At the r2SCAN level, a Zn atom (neighbours O at 1.94, 2.01 and 2.13 Å; H at 1.66 Å; nearest metal In at 3.02 Å; 1.48 Å from the defect) at an O vacancy holding one H (charge -1; as H on metal; the missing O was bonded to 1 In, 1 Ga and 1 Zn; nearest metals Zn at 1.5 Å, Ga at 2.0 Å, In at 2.8 Å, In at 3.2 Å and Ga at 3.3 Å) in melt-quenched amorphous InGaZnO4 (quench rate 270 K/ps) (remark: not checked against measurements; a learned potential made the glass; it may ionize in a larger cell; metals trap two of the electrons, and in HSE06 such forms are almost never as stable as charge +1; without the cell's charged background, about 0.2 eV higher per unit of positive charge; with the core hole its sign may differ) shows an initial-state ΔBE(Zn 1s) vs. the Zn mean in the defect-free film of 0.43 eV and an initial-state Zn 1s core-level binding energy shift relative to the same atom in the defect-free structure of 0.55 eV.